Crystal, Space group, System, Functional, Remark, Result
an As dangling bond (backed by two Ga) near the interface of Al2O3 on As-terminated GaAs(001), -, "0.7 Å into the GaAs from interface 1, the upper As-terminated (001) face of GaAs against Al2O3, total charge 0, reaction: among the atoms of As• + HF, a step that breaks As-As, O-Al and F-H and forms As-H, As-As and Al-F", DFT (r2SCAN), one path at one site in one model; may include a change elsewhere in the stack; not checked against measurements, "reaction energy referenced to isolated reactants, with the products fully separated 0.00 eV"
"Si(111) with a full layer of H, one on each top Si atom", -, "etch step (*Si)GeI3 + H(g) → *Si• + GeHI3(g) (H• breaking the last Ge-Si back bond, from the Ge side), in-plane supercell area: 1.15 nm2", HSE06-D3(BJ)//r²SCAN+rVV10 with a CCSD(T) cluster correction, not checked against measurements, "adsorption energy of the reactant in the initial state, negative when bound 0.02 eV; overall reaction energy, separated reactants to separated products -0.24 eV"
cubic-derived (Fm-3m) HfO₂ (111) film with 5 layers of metal ions and vacuum on both sides, -, H₂O uptake: 4 per 44 Å² per face, r²SCAN on r²SCAN+rVV10 geometries, not checked against measurements, energy of the parent bulk crystal relative to the bulk monoclinic (P21/c) phase 233.2 meV per cation
"SiOCH model surface of methylated a-SiO₂ (2.8 Si-CH₃/nm², 1.4 OH/nm²)", -, "isopropanol adsorbed, 1.45 nm² periodic slab model", r²SCAN+rVV10, one patch of a glass that a learned potential made; the slab may have a lower form, "d(O_ads–H_surf), shortest 1.70 Å; d(H_ads–O_surf), shortest 2.22 Å; total Bader charge of the adsorbed molecule 0.03 e"
"amorphous multicomponent oxide with In, Ga and Zn cations in a mole ratio of 4:2:3", -, "Zn atom (neighbours O at 1.91, 1.98, 1.98 and 2.00 Å; nearest metal Zn at 2.80 Å), pristine structure from quench run 4", r²SCAN ΔSCF, not checked against measurements; a learned potential made the glass, core-electron binding energy shift ΔCEBE of Zn 2p from the Zn mean in the defect-free film 0.28 eV
ditantalum nitride, "P3̄1m, #162", Ru interstitial migration, HSE06 on r²SCAN geometries, "not checked against measurements; a lower, disordered structure isn't counted; a hybrid on so coarse a k-mesh is unreliable in a metal", Em in the (001) plane 0.72 eV
the reaction CF2* → CF* + F* on Rh(211), -, -, r²SCAN+rVV10//rev-vdW-DF2, the same calculation in rev-vdW-DF2 missed its lab check; the slab's lower magnetic state isn't used, activation energy from the adsorbed reactant 0.53 eV
zinc-blende GeSi, F-43m, "La on Ge's site, ordered model, charge -1, La relaxed off the site, like an interstitial beside a vacancy, no free-carrier scattering, 1e20 defects/cm³", PBEsol (partly with r²SCAN force constants) + T-matrix and Boltzmann transport, "the same calculation in r2SCAN missed its lab check on dopants that give free carriers; from a small supercell, whose images affect the defect strongly; the real, disordered material conducts heat much less well; rough, as an atom is too loosely held to be harmonic", avg. phonon-defect relaxation rate 1/τ_def (f = 0.5 THz) 0.34 ns⁻¹; avg. phonon-defect relaxation rate 1/τ_def (f = 1 THz) 8.5 ns⁻¹; avg. phonon-defect relaxation rate 1/τ_def (f = 1.5 THz) 190 ns⁻¹; avg. phonon-defect relaxation rate 1/τ_def (f = 2 THz) 180 ns⁻¹; avg. phonon-defect relaxation rate 1/τ_def (f = 3 THz) 140 ns⁻¹; avg. phonon-defect relaxation rate 1/τ_def (f = 4 THz) 140 ns⁻¹
"N-doped amorphous In-Zn-O (one N_O, In:Zn = 2:1)", -, -, HISS, "a learned potential made the glass; not checked against measurements, and a related check on crystals missed", "SD over sites of the energy of incorporation from ½N₂ into an existing oxygen vacancy (charge +2 before, -1 after, Fermi level at the conduction band edge) 1.01 eV"
amorphous In-Ga oxide (In:Ga = 1:5), -, "O atom (neighbours Ga at 1.86 Å (which has 4 O), Ga at 1.87 Å (3 O), Ga at 1.99 Å (4 O); 3.68 Å from the defect) at an O vacancy holding one H (charge 0; as H on metal; the missing O was bonded to 1 In and 2 Ga; nearest metals In at 1.9 Å, Ga at 2.0 Å, Ga at 2.3 Å, Ga at 3.2 Å and Ga at 3.6 Å)", DFT (r2SCAN), a learned potential made the glass; this form is never the stable one in HSE06, spin-up minus spin-down s-electron count in the atomic PAW sphere 0.009 electrons; on-site p spin magnetisation within the PAW radius 0.082 electrons
interstitial H near the interface of SiO₂ on the polar faces of GaN, -, "5.0 Å from interface 1 on the GaN side, Ga-polar GaN(0001)/SiO₂, bound to 1 N in the +1 charge state and 3 Ga in the -1 state", hybrid DFT (HSE06), one site in one model; this method missed its lab check, "isotropic hyperfine coupling constant A_iso of the 1H nucleus with the most spin density, charge state 0 1182.0 MHz"
"aqueous conversion of [Sn(H2O)5]²⁺ (roughly square pyramidal, singlet) to [Sn(H2O)4]²⁺ (seesaw, singlet)", -, reaction balanced with liquid water, LC-ωPBE-D3(BJ)/SMD//B3LYP-D4 with no outer waters, not checked against measurements, ΔG°(25 °C) -0.4 kJ/mol